DFT results

1. Sr2Ru2Ge2N (C2/m), (001) surface, ending in Sr over Ge: DFT-r2SCAN work function 2.44 eV
2. Ti9O2N4(11-23) (P-3c1, no. 165), outermost layer a half-occupied layer of O2N4, subsurface 9 Ti: DFT-r2SCAN work function 3.89 eV
3. HfFeRhGa(111) (F-43m, no. 216), outermost layer a half-occupied layer of Fe, subsurface Hf: DFT-r2SCAN work function 3.61 eV
4. ordered Sc2Te0.5Se0.5(001) (P2_1/m, no. 11), outermost layer Te, subsurface Sc: DFT-r2SCAN work function 3.23 eV
5. Chevrel-phase TlMo6S8(10-11), outermost layer Tl, subsurface S: DFT-r2SCAN work function 4.15 eV
6. YNiCu4 (P-6m2), (10-11) surface, ending in Cu over Cu and Ni: DFT-r2SCAN work function 4.29 eV
7. Sc8Te3(20-1) (C2/m, no. 12), outermost layer Te (out of ScTe), subsurface ScTe: DFT-r2SCAN work function 3.75 eV
8. Ta2FeB2 (P4/mbm), (110) surface, ending in Ta over 2 Fe: DFT-r2SCAN work function 4.44 eV
9. Y2PdAl8(100) (P4/mmm, no. 123), outermost layer 5 Al, subsurface Y2PdAl3: DFT-r2SCAN work function 4.46 eV
10. HfAu2(101) (I4/mmm, no. 139), outermost layer Au, subsurface Hf: DFT-r2SCAN work function 4.93 eV
11. Hf2Ti2C3 (C2/m), (100) surface, ending in half a plane of C over Hf: DFT-r2SCAN work function 4.87 eV
12. Ca6Cu2Sn7(201) (C2/m, no. 12), outermost layer Sn, subsurface Ca: DFT-r2SCAN work function 3.43 eV
13. Y5Rh2In4(010) (Pbam, no. 55), outermost layer a half-occupied layer of Y, subsurface In: DFT-r2SCAN work function 3.39 eV
14. Bi2Nb3S6(10-10) (P6_3/mcm, no. 193), outermost layer BiNbS2, subsurface BiNbS2: DFT-r2SCAN work function 4.30 eV
15. Sb17S27(001) (P1, no. 1), outermost layer 2.5 S (out of 3 S), subsurface 3 Sb: r²SCAN+rVV10 work function 5.12 eV
16. CaIr2Si2 (I4/mmm), (001) surface, ending in half a plane of Ca over Si: DFT-r2SCAN work function 2.12 eV
17. BaSn (Cmcm), (001) surface, ending in BaSn over BaSn: DFT-r2SCAN work function 2.96 eV
18. Pr2AuP3(101) (Pnma, no. 62), outermost layer a half-occupied layer of P, subsurface P: DFT-r2SCAN work function 4.87 eV
19. Y12Ni6Sn(100) (Im-3, no. 204), outermost layer Ni, subsurface 4 Y and Y4Ni4Sn: DFT-r2SCAN work function 3.25 eV
20. Ho2NiSn6(110) (Cmmm, no. 65), outermost layer Sn, subsurface Ni: DFT-r2SCAN work function 4.44 eV
21. dicobalt boride(001) (Fddd, no. 70), outermost layer Co, subsurface 2 B: DFT-r2SCAN work function 4.36 eV
22. MgCu2-type terbium dialuminide(111), outermost layer 3 Al, subsurface Tb: DFT-r2SCAN work function 4.45 eV
23. La2PdPtZn4(102) (Amm2, no. 38), outermost layer Zn, subsurface PdZn: DFT-r2SCAN work function 4.08 eV
24. Ca6Sn2Ge (P-62m), (11-21) surface, ending in half a plane of Sn over 2 Ca: DFT-r2SCAN work function 3.32 eV